First-principles data

Co3Nb5 in Im-3m, cubic; GGA-PBEsol; bulk modulus B: 200 GPa
CoRe3 in Pm-3n, cubic; GGA-PBEsol; bulk modulus B: 364 GPa
MoCuF5 in C2/c, monoclinic; r²SCAN+U; bulk modulus B: 49 GPa
Mg2Be(CN2)3 in Pc; r²SCAN+rVV10; bulk modulus B: 107 GPa
NiFeSbAs in Pmn21, orthorhombic; r²SCAN; bulk modulus B: 110 GPa
MgSb2S4 in C2/m, monoclinic; r²SCAN+rVV10; bulk modulus B: 29 GPa
Re2Fe2Mg2O9 in P-3c1, trigonal; r²SCAN; bulk modulus B: 189 GPa
RhCoAs in Pnma, orthorhombic; r²SCAN; bulk modulus B: 143 GPa